First-principles data

Crystal	Case	Method	Distance from B to Zr (the nearest Zr among the neighbors of B and of its starting site) [Å]	Stretching force constant between B and Zr (the nearest Zr among the neighbors of B and of its starting site) [eV/Å²]	Distance from B to O (the 4th nearest O among the neighbors of B and of its starting site) [Å]	Stretching force constant between B and O (the 4th nearest O among the neighbors of B and of its starting site) [eV/Å²]	Distance from B to O (the 5th nearest O among the neighbors of B and of its starting site) [Å]	Stretching force constant between B and O (the 5th nearest O among the neighbors of B and of its starting site) [eV/Å²]
monoclinic zirconium dioxide	B-on-Zr substitution, relaxed off-site B, interstitial–vacancy-like configuration, defect charge -1	HSE06	2.55	7.8	3.12	-0.9	3.25	-0.9